DFT results

Within PBEsol, Te at the Bi position (Te_Bi) (site 1 of 2) in Rb3KNa2Bi2 in P3m1, #156 (1 in 8) is found to have a substitution energy E_sub of -1.07 eV. Within r2SCAN+SOC, As substituting for Se (site 3 of 3) in Nb2W2S5Se3 in P1 (1 in 6) (remark: doubtful: it includes the strain energy of another functional's geometry) is found to have a substitution energy E_sub of 1.55 eV. Within PBEsol, Cu at the Ir position (Cu_Ir) in Y5Ir2 in P-1, #2 (1 in 8) is found to have a substitution energy E_sub of 1.78 eV. Si at the Al position (Si_Al) in Sm3AlC in Pm-3m, #221 (1 in 8) was studied in r²SCAN, where its substitution energy E_sub equals -0.72 eV. Within WC, W at the vanadium position (W_V) (site 1 of 2) in CaV3Sb4 in Fmmm, #69 (1 in 12) (remark: doubtful: it includes the strain energy of another functional's geometry) is found to have a substitution energy E_sub of 1.24 eV. Cu substituting for Pt in PtB in R-3m (1 in 14) was studied in PET-OMat-S (machine-learned potential), where its substitution energy E_sub equals 1.32 eV. Se at the Ga position (Se_Ga) in InGaZnO4 in R3m, #160 (1 in 4) was studied in HSE06 (remark: doubtful: it includes the strain energy of another functional's geometry), where its substitution energy E_sub equals 6.26 eV. Within r²SCAN, Ta substituting for Ag in chalcopyrite AgInSe2 in I-42d (1 in 8) is found to have a substitution energy E_sub of 2.38 eV. Within r²SCAN, Ga at the Ti position (Ga_Ti) in β-Ba2TiO4 (1 in 4) is found to have a substitution energy E_sub of 6.25 eV. Within r²SCAN, Ca at the Sr position (Ca_Sr) (8-fold site) in Sr3PdP4 in Immm, #71 (1 in 12) is found to have a substitution energy E_sub of 0.21 eV. Within HSE06+D3(BJ), Sb at the Se position (Sb_Se) (site 4 of 5) in Hf4S3Se5 in P3m1, #156 (1 in 20) (remark: doubtful: it includes the strain energy of another functional's geometry) is found to have a substitution energy E_sub of 2.92 eV. Within r²SCAN, Ga at the Cd position (Ga_Cd) in Mg2CdZnS4 in I-42m, #121 (1 in 4) is found to have a substitution energy E_sub of 1.40 eV. Within r²SCAN, La substituting for Ba in BaCrS2 in P4/nmm (1 in 8) is found to have a substitution energy E_sub of 0.29 eV. Ti at the Mo position (Ti_Mo) in wolframite-type NiMoO4 (1 in 8) was studied in r2SCAN+rVV10 (remark: not the ground state), where its substitution energy E_sub equals -0.42 eV. Zn substituting for Pt in Pt2NiGa in P4/mmm (1 in 16) was studied in PBEsol, where its substitution energy E_sub equals -0.15 eV. Within rVV10, Sc at the Ta position (Sc_Ta) (4-fold site) in Ta2W2S7Te in P1, #1 (1 in 4) (remark: doubtful: it relaxed to a cell whose proportions differ from the given one's by over 8%) is found to have a substitution energy E_sub of -0.37 eV. Sb at the Ge position (Sb_Ge) in half-Heusler ZrNiGe in F-43m, #216 (1 in 8) was studied in PBEsol, where its substitution energy E_sub equals 0.39 eV. B at the Al position (B_Al) (site 1 of 5) in InGa2Al5As8 in Cm, #8 (1 in 10) was studied in PET-OMAD-S+D3(BJ) (machine-learned potential), where its substitution energy E_sub equals 1.79 eV. Within PBEsol+D3(BJ), Ge substituting for N in PNF2 in Cmc21 (1 in 8) (remark: doubtful: it includes the strain energy of another functional's geometry) is found to have a substitution energy E_sub of 3.56 eV. Within r²SCAN, Ta substituting for Ti in A15 Ti3Ir in Pm-3n (1 in 24) is found to have a substitution energy E_sub of 0.06 eV. P at the S position (P_S) (site 1 of 7) in Hf2Zr2S7Se in P3m1, #156 (1 in 28) was studied in r2SCAN+D3(BJ)-ATM, where its substitution energy E_sub equals 2.96 eV. As at the Ge position (As_Ge) (next to 2 Ge and 2 Si) in GeSi2 in Fmmm, #69 (1 in 12) was studied in PBEsol, where its substitution energy E_sub equals 0.25 eV. Ge at the Al position (Ge_Al) (site 2 of 3) in TiCu6Al6 in C2/m, #12 (1 in 12) was studied in PET-OMat-S (machine-learned potential), where its substitution energy E_sub equals 0.61 eV. Within PBEsol, Sb at the Se position (Sb_Se) (next to 3 Mn and 1 Ti) in Mn2TiSe4 in P1, #1 (1 in 20) is found to have a substitution energy E_sub of 1.41 eV.